Computed values

Q: What does HSE06 give for NaFe(SO4)F·2H2O (P21/m)?
A: The calculated band gap is 4.30 eV.

Task: estimate the r²SCAN result for In2ZnPbO6 (R3).
Answer: calculated band gap 0.91 eV

Task: estimate the HSE06 result for CsK2FeH6 (I4/mmm).
Answer: calculated band gap 3.08 eV

Task: estimate the HSE06 result for Ti3Fe2P6O24Te (P1).
Answer: calculated band gap 1.66 eV

Q: What does HSE06 give for ULa3Cs3S8 (R-3m)?
A: The calculated band gap is 2.53 eV.

Task: estimate the HSE06 result for Nb3MnCa3N8 (R-3m).
Answer: calculated band gap 0.00 eV

Task: estimate the HSE06 result for BaGe2O2N2 (Pbcn).
Answer: calculated band gap 4.82 eV

Task: estimate the HSE06 result for Zr2CrNa3S6 (C2/m).
Answer: calculated band gap 0.00 eV